Computed values

We ran HSE06 on r²SCAN geometries on an O atom (bonded to 2 In and 2 Zn; 2.96 Å from the defect) at interstitial H (charge -1; as H on metal; nearest metals Zn at 1.6 Å, Zn at 1.7 Å, Ga at 2.7 Å, Zn at 3.1 Å and In at 3.1 Å) in InGaZnO4 in a low-density amorphous state at 5.24 g/cm³ (remark: such values missed their lab check; a learned potential made the glass; usually not the lowest form at this charge) and found that its quadrupole coupling C_Q of ¹⁷O is -3.58 MHz.